Calculated properties

tetragonal CeRuAsO (P4/nmm), (100) slab, 4.1 Å film; r2SCAN+SOC (remark: doubtful: it includes the strain energy of another functional's geometry); specific surface energy 1.4 J m⁻²
monoclinic Ac₄CuAg₃O₄SeS₃ (Cm); MACE-MPA-0 (machine-learned potential); G_VRH 29.55 GPa; modulus of elasticity (Hill average) 77.20 GPa; maximum zone-centre vibrational frequency of the computational cell 478.6 cm⁻¹; excess enthalpy over a mechanical mixture of I4mm Ac₄Cu₄O₄SeS₃ and I4mm Ac₄Ag₄O₄SeS₃ 7.080 meV per atom; isotropic Poisson ratio (VRH) 0.306; longitudinal wave velocity of the polycrystalline aggregate 3.675 km/s
cubic calcium fluoride (Fm3̄m), (311) slab, 4.9 Å film; SG4; conduction band minimum below the vacuum level 1.2 eV
tetragonal ordered Zr₀.₇₅Ti₀.₂₅Rh (P4/mmm); PET-OMAD-S (machine-learned potential) (remark: without LO-TO splitting); highest Γ-point phonon frequency 249 cm⁻¹